According to RPBE ΔSCF on r2SCAN+rVV10 geometries, a surface Ti atom (bonded to 8 Si, and to Cl of the adsorbate; 0.1 Å above the adsorbate-free surface's top heavy atom; one of 2 alike) beside intact adsorbed TaCl5 on bare C54-TiSi2(001) (coverage 0.64 per nm²) (remark: its lab check passed, but had no case like this; the thin slab distorts; the surface is metastable, as it has a lower form; at best metastable, as a reacted form is lower) has a Ti 2p3/2 core-level shift with respect to the substrate line of 0.66 eV. At the PBEsol ΔSCF on r2SCAN+rVV10 geometries level, a Ti atom (in C6H15O3Ti; bonded to 3 O, and to 2 O of the surface) of the adsorbed product of the step O-Ti(OiPr)3* + H2O → O-Ti(OH)(OiPr)2* + iPrOH (earlier: Ti(OiPr)4 binds at O-H and loses OiPr as iPrOH) on hydroxylated anatase TiO2(001), with 4.7 terminal OH per nm² (coverage 0.78 per nm²) (remark: its lab check passed, but had no case like this; the real surface's full reconstruction is left out; the product may have lower forms; less sure for a transition metal in a compound) shows a Ti 2p3/2 core-level shift with respect to the substrate line of -0.40 eV. At the r2SCAN ΔSCF on r2SCAN+rVV10 geometries level, a surface Ti atom (bonded to 5 N, and to I of the adsorbate; level with the adsorbate-free surface's top heavy atom; one of 2 alike) beside intact adsorbed SiH2I2 on pristine TiN(100) (adsorbate coverage of 0.86 per nm²) (remark: its lab check passed, but had no case like this; partly dissociated, with a bond stretched by over 18%) shows a Ti 2p3/2 core-level shift with respect to the substrate line of 0.26 eV, an initial-state component of the Ti 2p3/2 binding energy shift with respect to the substrate line of 0.35 eV and a Ti 2p3/2 final-state shift vs. the substrate line of -0.09 eV.